{"formula": "Co4ScZrSi4", "sg": "Cmmm", "xc": "PBEsol", "Zr–neighbour distance averaged over the 16 closest atoms [angstrom]": 2.951}